At the r²SCAN level, monoclinic Sr-Mg-In compound SrMgIn11 [C2/m, no. 12] shows an ε_2 at 3 eV excluding the intraband (Drude) term of 6.6 and an ε_2 at 5 eV excluding the intraband (Drude) term of 1.4.

According to r²SCAN, tetragonal Cu-In-Ga compound Cu14InGa [P4/mmm, no. 123] has an ε_2 at 0.5 eV excluding the intraband (Drude) term of 84, an ε_2 at 0.75 eV excluding the intraband (Drude) term of 30, an ε_2 at 1 eV excluding the intraband (Drude) term of 14, an ε_2 at 1.25 eV excluding the intraband (Drude) term of 7.0, an ε_2 at 1.5 eV excluding the intraband (Drude) term of 4.1 and an ε_2 at 2 eV excluding the intraband (Drude) term of 4.8.